First-principles data

crystal  symmetry  case  theory  theoretical electronic band gap [eV]  measured
rock-salt MgTe  -  -  DFT-LDA  0.4  MgTe (phase not stated): band gap 3.49 eV
BaCaAl₄Se₄Te₄  C222  +1.5% uniaxial strain along [010]  HSEsol  2.8  -
monoclinic Nb₁₂WO₃₃  -  +0.5% biaxial strain in the (100) plane  HSE  3.5  -
BaScAgSe₃  P2₁/m  +1.6% biaxial strain in the (001) plane, other dimensions held  SCAN0  2.5  -
TiNb2PtCu6  P4mm  -  GGA-PBEsol  0.0  -
CaSiCl6  R-3  -  HSE  4.9  -
Ga₇AlTe₂Se₆  P3m1  at 2 GPa  HSE06+D3  1.3  -
BaSr₂Mg₃O₆  C2  +1.5% shear strain between [100] and [010]  EV93  3.8  -
La2Co  R-3m  on the lattice of La2Rh  vdW-DF-C09  0.0  -
Ti2CuAl4  R-3m  on the lattice of Pt2CuAl4  r²SCAN  0.0  -
SrMnSn  P4/nmm  at 2 GPa  HSEsol  0.2  -
TiPt₂Al₄  R3̄m  -1.5% biaxial strain in the (11-20) plane  r²SCAN  0.0  -